Simulation summary

At the r2SCAN level, the 24 Zn atoms in amorphous InGaZnO4 (defect-free, quenched sample 5) (remark: not checked against measurements; a learned potential made the glass) shows a standard deviation over atoms of the initial-state Zn 1s shift of 0.25 eV, a lowest initial-state Zn 1s binding-energy shift (relative to their mean) of -0.52 eV and a highest initial-state Zn 1s binding-energy shift (relative to their mean) of 0.74 eV.